Simulation summary

crystal	symmetry	system	method	remark	surface energy [J/m2]
AlHf3O	Cmcm, #63	(130) surface plane	GGA-PBEsol	-	1.8
BBaBiS4	C2/m, #12	(201) surface plane	r²SCAN	-	0.2
InNi2Ti2	P4_2/mnm, #136	(101) surface plane, NM calculation	r²SCAN	-	1.8
CaGa2O7Sb2	R32, #155	(01-12) surface plane	r²SCAN	perhaps lowered by a distortion	0.7
NiO4Te	P2/c, #13	(10-1) surface plane	r²SCAN	-	1.2
Y4Al4O11	P1	(11-2) surface	r²SCAN	-	1.5
BiMoO4	P-1, #2	(11-1) surface plane	r²SCAN	-	0.3
thulium stannate (Tm2Sn2O7)	Fd-3m, #227	(110) surface plane	r²SCAN	-	2.1
GeLu2O5	C2/c, #15	(110) surface plane	r²SCAN	-	1.1
AuInS2	I-42d, #122	(101) surface plane	r²SCAN	-	0.1
Hf2N4Zr	Cmcm, #63	(131) surface plane	r2SCAN+rVV10	-	2.2
Lu(OH)2Cl	P21/m	(100) surface	r2SCAN+rVV10	-	0.5
Ba3BiN	P6_3/mmc, #194	(10-11) surface plane	r2SCAN+rVV10	may be polar	0.6
Fe3Zr	R-3m, #166	(10-17) surface plane	r²SCAN	-	2.4
iron sulfarsenide (FeAsS)	P2_1/c, #14	(010) surface plane, NM calculation	r2SCAN+rVV10	-	1.6
Li3O8Sc5	P-4m2, #115	(201) surface plane	r²SCAN	-	1.2